First-principles data

alpha-quartz silicon(IV) oxide in P3221, no. 154, H–F complex (H_{i}–F_{O}), charge -1, spin 1/2, about C1 symmetry, nucleus: Si with 3 O at 1.64 to 1.66 Å, 1 H at 1.82 Å and 1 Si at 2.58 Å, with the most spin by r²SCAN on HSE06 geometries (remark: this charge is never the stable one; the isotropic part lacks core polarization) -> isotropic hyperfine interaction with the ²⁹Si nucleus -777 MHz, silicon-29 dipolar hyperfine coupling constant (A∥ − A_iso)/2 -38.0 MHz